Computed values

Task: estimate the HSE06 ΔSCF on r²SCAN geometries result for Ca replacing La complexed with Mg replacing Al in rhombohedral LaAlO3 (space group R-3c) (charge 0, atom: Mg with 6 O at 1.96 to 2.14 Å, part of the defect) (remark: such values missed their lab check, which had only other elements; the frozen core may make Mg's shifts 10 to 20% too large).
Answer: core-level Mg 2p binding-energy shift (relative to Mg on Al's site at charge -1) 0.45 eV

Q: What does r²SCAN ΔSCF give for Na on Mg's site in MgO (space group Fm-3m) (charge -1, atom: Mg with 6 O at 2.00 to 2.11 Å, 4.2 Å from the defect) (remark: such values missed their lab check, which had only other elements; the frozen core may make Mg's shifts 10 to 20% too large)?
A: The core-level Mg 2p binding-energy shift (relative to the perfect crystal) is -0.54 eV, the initial-state part of the Mg 2p shift (relative to the perfect crystal) is -0.53 eV and the final-state (screening) part of the Mg 2p shift (relative to the perfect crystal) is -0.01 eV.

Task: estimate the r²SCAN ΔSCF result for B on Si's site next to Mg on Si's site in alpha-quartz SiO2 (space group P3221) (charge -1, atom: Mg with 4 O at 1.83 to 2.03 Å, part of the defect) (remark: such values missed their lab check, which had only other elements; the frozen core may make Mg's shifts 10 to 20% too large).
Answer: core-level Mg 2p binding-energy shift (relative to Mg on Si's site at charge -2) 2.73 eV, initial-state part of the Mg 2p shift (relative to Mg on Si's site at charge -2) 2.61 eV and final-state (screening) part of the Mg 2p shift (relative to Mg on Si's site at charge -2) 0.12 eV

Task: estimate the HSE06 ΔSCF on r²SCAN geometries result for Mg replacing In complexed with O replacing P in cubic InP (space group F-43m) (charge 0, atom: Mg with 1 O at 2.09 Å and 3 P at 2.57 Å, part of the defect) (remark: such values missed their lab check, which had only other elements; one k-point can split like atoms by about 0.3 eV; the frozen core may make Mg's shifts 10 to 20% too large).
Answer: core-level Mg 2p binding-energy shift (relative to Mg on In's site at charge -1) 1.10 eV